First-principles data

DFT-r2SCAN gives the C interstitial near the SiO2/4H-SiC(11-20) interface (at a depth of 4.7 Å in amorphous SiO2 from interface 1, first shell of 2 O + 1 Si for defect charge +2 and 1 O + 2 Si for -2) (remark: one site in one model; shallow levels aren't counted; includes a wider rearrangement of the stack) a favored charge state with the Fermi energy at the 4H-SiC VBM of 2 e and a q at E_F = E_CBM (4H-SiC) of -1 e.

r2SCAN+rVV10 gives acetylacetone (enol) adsorbed on Si(100)-(2×1), with one OH and one H on each dimer, and every OH on the same side of the row (adsorbed as the whole molecule, 0.85 per square nanometre) (remark: at best metastable, as a reacted form is lower in r2SCAN+rVV10) a length of the shortest O-H···O H-bond, measured from the surface H atom to the acceptor of 1.65 angstrom and a largest change in d(O–H) from the free to the adsorbed molecule of -0.030 angstrom.

DD-PBE0 on HSE06 geometries predicts that a Co atom occupying a Hf lattice site in monoclinic hafnium oxide in #14 (charge -2, spin 3/2, about C1 symmetry, nucleus: Hf with 7 O at 1.97 to 2.29 Å, 3.84 Å from the atom with the most spin) has a net spin within the atom's Voronoi cell of 0.004 electrons.

HISS gives an O vacancy near the interface of HfO2/SiO2 on Si(110) (2.5 Å into the amorphous SiO2 from interface 1, the upper (110) face of Si against SiO2, at a site bonded to 2 Si, Fermi level at the VBM of Si, against O2 molecules) (remark: one site in one model; not checked against measurements) an E^f (q = 0) of 4.64 eV.

r2SCAN+rVV10 predicts that the ligand transfer O* + BBr3 → O-BBr2* + Br*, which hands Br to a top Ga atom (originally bonded to 3 O) on clean β-Ga2O3(010) (1.37 nm² surface cell) (remark: not checked against measurements; the surface is metastable, as it has a lower form) has an adsorption energy before reaction (negative if bound) of -2.82 eV, a reaction energy with the separated reactants as the zero of energy of -4.60 eV and a ΔE_rxn (separated reactants → product, most favourable site found) of -4.67 eV.

harmonic transition-state theory on rev-vdW-DF2 predicts that *MoO2Br2 → *MoO2Br + *Br on Mo(110) predosed with hydrogen to 5.3 atoms nm⁻² (surface cell area 1.12 nm²) (remark: this method missed its lab check on clean surfaces' barriers; may be too fast, as any rise to the separated fragments isn't counted) has a log10 of the reactive sticking probability at 300 °C, assuming no blocking by the layer of 0.0.

DFT-r2SCAN predicts that an interstitial H atom complexed with a Si atom occupying an Al lattice site in alpha-alumina (charge -1, C3 symmetry, local vibrational mode: the 2nd highest of 2, a bend or wag of H across its bonds to Si and Al, 2-fold degenerate) has an ω_harm of 1320 cm-1, a harmonic vibrational wavenumber (fewer displacements, as in the comparison of functionals) of 1322 cm-1 and a harmonic LVM frequency ω after D-for-H substitution at the defect of 967 cm-1.

transition-state theory on r2SCAN+rVV10 gives the reaction O-H* + MoCp2H2 → O-MoH(C5H5)2* + H2 (MoCp2H2 = bis(cyclopentadienyl)dihydridomolybdenum) on SiOCH model surface of methylated a-SiO2 (2.8 Si-CH3/nm², 1.4 OH/nm²) (cell footprint 1.45 nm², gas pressure set to 10 Pa) (remark: this method missed its lab check on sticking probabilities; one patch of a glass that a learned potential made; the slab may have a lower form; with estimated vibrations) a log10 of net reaction events per site per second at 150 °C, disregarding competing reactions of -13.9, a log10 of net reaction events per site per second at 250 °C, disregarding competing reactions of -11.4, a log10 of net reaction events per site per second at 350 °C, disregarding competing reactions of -9.7 and a log10 of net reaction events per site per second at 450 °C, disregarding competing reactions of -8.4.

DFT-r2SCAN gives a Ga atom (bonded to 4 O; 2.68 Å from the defect) at an O vacancy holding two H (charge +2; as one H on metal and a hydroxyl; the missing O was bonded to 3 In and 1 Zn; nearest metals In at 2.1 Å, In at 2.1 Å, In at 2.6 Å, Zn at 2.7 Å and Ga at 3.2 Å) in amorphous InGaZnO4 (cooled at 3 K/ps) (remark: such values missed their lab check; a learned potential made the glass) a ⁷¹Ga quadrupolar coupling constant C_Q of 19.3 MHz and a quadrupole asymmetry parameter η of 0.66.

scalar-relativistic PBE0 gives the Al–Rb pair (neutral atoms, isolated) (lowest electronic state found, relative to the separated-atom limit) (remark: not checked against measurements) an interaction energy at a separation of 0.2 Å of 9107.3 eV, an interaction energy at a separation of 0.25 Å of 5675.9 eV, an interaction energy at a separation of 0.3 Å of 3696.7 eV, an interaction energy at a separation of 0.35 Å of 2523.8 eV, an interaction energy at a separation of 0.4 Å of 1801.5 eV and an interaction energy at a separation of 0.45 Å of 1333.4 eV.

r2SCAN+rVV10//rev-vdW-DF2 gives SiF2 on Si-terminated tetragonal MoSi2(112) (remark: the same calculation in rev-vdW-DF2 missed its lab check on binding energies) a ΔG of adsorption at 200 °C and a pressure of 10 Pa, harmonic adsorbate model of -0.92 eV, a ΔG of adsorption at 300 °C and a pressure of 10 Pa, harmonic adsorbate model of -0.66 eV and a ΔG of adsorption at 400 °C and a pressure of 10 Pa, harmonic adsorbate model of -0.40 eV.

rev-vdW-DF2 predicts that an adatom of hydrogen on the CoSi(100) surface terminated by a mixed cobalt–silicon layer (most favorable site, 1.3 H atoms nm⁻²) has a largest atomic displacement in the host lattice of 0.08 angstrom and an elastic strain energy stored in the host lattice of 0.03 eV.

r2SCAN ΔSCF on r2SCAN+rVV10 geometries gives a C atom (bonded to H, 2 C and Hf; one of 5 alike) of intact adsorbed HfCp(NMe2)3 on clean Rh(111) surface (adsorbed at an areal density of 1.01/nm²) (remark: not checked against measurements; the hole is probably overscreened in this small cell; a charge-transfer final state, so the main line may lie higher) a core-level C 1s binding-energy shift (relative to C bonded to H, 2 C and Hf in gaseous HfCp(NMe2)3, after adding the adsorbate-free surface's work function) of 0.39 eV and a final-state (screening) part of the C 1s shift (relative to C bonded to H, 2 C and Hf in gaseous HfCp(NMe2)3, after adding the adsorbate-free surface's work function) of -1.55 eV.

dielectric-dependent range-separated hybrid r2SCAN predicts that Zr_Mo defect in a free-standing 2H-MoTe2 monolayer (remark: such values missed their lab check) has a charge-state transition level (0/+) referenced to the VBM of 0.21 eV, a donor ionization energy (0/+) of 1.70 eV, a vacuum-referenced (+1/0) charge transition level of -5.19 eV, an acceptor ionization energy (-/0) of 0.79 eV, a charge-state transition level (-/0) under the CBM of 1.11 eV and a vacuum-referenced (0/-1) charge transition level of -4.60 eV.

r2SCAN ΔSCF on HSE06 geometries predicts that an O atom (bonded to 1 Si at 1.65 Å and 3 Y at 2.22 to 2.62 Å; 1.0 Å into the amorphous Y2O3 from the interface) in a stack of amorphous SiO2 capped with amorphous Y2O3 (remark: atoms' shifts narrowly missed their lab check; one small model of the interface) has an O 1s BE shift (reference: mean peak position inside the amorphous Y2O3 film) of 1.48 eV.

r2SCAN+rVV10 on rescaled rev-vdW-DF2 geometries predicts that W_Si in CsCl-type RuSi(110) (Ru/Si termination, site depth 2.1 Å) (remark: the same calculation in rev-vdW-DF2 missed its lab check on pure metals) has a formation energy of substitutional W on the Si site (referenced to the elemental solids) of 1.68 eV and a segregation energy E_seg with respect to the same type of site at a depth of 4.2 Å (negative if this site is favoured) of -0.57 eV.